DFT results

| crystal | symmetry | system | method | remark | result | measured |
|---|---|---|---|---|---|---|
| NdNiGe | Pnma | (101) surface, no spin | r2SCAN meta-GGA | - | E_surf 0.87 J m-2 | - |
| strontium thioaluminate | P4/nbm, no. 125 | - | r2SCAN meta-GGA | - | mean atomic volume 23.6 Å³/atom | - |
| SnSi2O6 | C2, no. 5 | - | r2SCAN meta-GGA | - | calculated derivative of the energy gap with respect to ln V -0.87 eV; bandgap shift per unit pressure 27.0 meV per GPa; calculated volume deformation potential of the minimum direct band gap -1.26 eV | - |
| Cl–Si–Si–Cl dimers | - | - | DFT (PBE) | - | sum of the strain and steric energies 0.13 eV per dimer | - |
| WSe2 with Ta impurities at 10^20.7 cm⁻³, grown at 400 °C under conditions corresponding to 0.55 on a scale from anion-poor (0) to anion-rich (1) | - | - | r2SCAN | an upper limit | compensating charge density (log10 of the value in cm⁻³) 12 | - |
| tetragonal strontium nickel tungstate | - | - | r2SCAN+U | - | ρ_calc 6.94 g cm⁻³; signed distance to the hull of all other phases (positive above) -33 meV atom⁻¹ | Sr2NiWO6 (tetragonal double perovskite, I4/m): density 6.97 g/cm³ (powder, nanostructure, 292 K, X-ray density, nanocrystalline, 49 nm crystallites, XRD Rietveld refinement) |
| Σ = 5 (310) CSL boundary in Al with Cu and Mg segregants | - | - | DFT (PBE) | - | EGB -0.120 J m-2; interfacial separation energy 1.90 J m-2; segregation energy E_seg -0.467 eV per solute; weakest-bound solute segregation energy -0.441 eV | - |
| ThUGaAl3 | R3m | - | DFT (PBE) | - | net magnetization 0.00 μ_B/atom | - |